DFT results

- CrSbS2 (Pc): r²SCAN+rVV10 Sb quadrupolar coupling magnitude 450 MHz, highest ν_NQR(Sb) 135 MHz
- KZr2(AsO4)3 (R-3c): r2SCAN Zr quadrupolar coupling magnitude 5.44 MHz, highest ν_NQR(Zr) 1.63 MHz, EFG Vzz (As) 0.56 ×10²¹ V/m², As quadrupolar asymmetry parameter ηQ 0.81, As quadrupolar coupling magnitude 4.23 MHz, highest ν_NQR(As) 2.33 MHz
- ScTi2InN (P4/mmm): r2SCAN Ti quadrupolar coupling magnitude 48.4 MHz, highest ν_NQR(Ti) 10.3 MHz, EFG Vzz (In) 1.98 ×10²¹ V/m², In quadrupolar asymmetry parameter ηQ 0.30, In quadrupolar coupling magnitude 36.9 MHz, highest ν_NQR(In) 6.10 MHz
- Ni5GaAl2 (I4/mmm): r2SCAN Al quadrupolar coupling magnitude 0.227 MHz, highest ν_NQR(Al) 0.068 MHz
- Bi2ZnCrO6 (P1): r²SCAN+U Cr quadrupolar coupling magnitude 26.6 MHz, highest ν_NQR(Cr) 14.1 MHz
- CuInI4 (I-4): r²SCAN+rVV10 In quadrupolar coupling magnitude 3.68 MHz, highest ν_NQR(In) 0.613 MHz, EFG Vzz (I) 50.4 ×10²¹ V/m², I quadrupolar asymmetry parameter ηQ 0.67, I quadrupolar coupling magnitude 838 MHz, highest ν_NQR(I) 234 MHz
- MgMoF5 (P2_1/c): r²SCAN+U Mo quadrupolar coupling magnitude 4.48 MHz, highest ν_NQR(Mo) 1.33 MHz
- Zn2GeF6 (P-31m): r2SCAN Ge quadrupolar coupling magnitude 1.08 MHz, highest ν_NQR(Ge) 0.179 MHz, EFG Vzz (F) -7.57 ×10²¹ V/m², F quadrupolar asymmetry parameter ηQ 0.38
- CuMg2InSe4 (Cm): r²SCAN+rVV10 In quadrupolar coupling magnitude 117 MHz, highest ν_NQR(In) 19.4 MHz
- Ba4AsP2 (I-42d): r²SCAN+rVV10 As quadrupolar coupling magnitude 6.67 MHz, highest ν_NQR(As) 3.34 MHz, EFG Vzz (P) -0.83 ×10²¹ V/m², P quadrupolar asymmetry parameter ηQ 0.52
- Hf4GeSi (I422): r2SCAN Ge quadrupolar coupling magnitude 54.2 MHz, highest ν_NQR(Ge) 9.03 MHz, EFG Vzz (Si) 4.79 ×10²¹ V/m², Si quadrupolar asymmetry parameter ηQ 0.00
- CsRb2IrF6 (Pmmn): r2SCAN Rb quadrupolar coupling magnitude 13.8 MHz, highest ν_NQR(Rb) 7.05 MHz
- LaScAu4Zn2 (R-3m): r2SCAN Sc quadrupolar coupling magnitude 0.347 MHz, highest ν_NQR(Sc) 0.074 MHz, EFG Vzz (Zn) 4.09 ×10²¹ V/m², Zn quadrupolar asymmetry parameter ηQ 0.00, Zn quadrupolar coupling magnitude 12.1 MHz, highest ν_NQR(Zn) 3.62 MHz
- CaIn2N2 (R-3m): r2SCAN In quadrupolar coupling magnitude 49.2 MHz, highest ν_NQR(In) 8.21 MHz, EFG Vzz (N) -0.61 ×10²¹ V/m², N quadrupolar asymmetry parameter ηQ 0.00, N quadrupolar coupling magnitude 0.301 MHz, highest ν_NQR(N) 0.226 MHz
- NaHS3 (P2_1): r2SCAN H quadrupolar coupling magnitude 0.084 MHz, highest ν_NQR(H) 0.067 MHz
- Zr6Al2S (P2_1/c): r2SCAN S quadrupolar coupling magnitude 1.46 MHz, highest ν_NQR(S) 0.736 MHz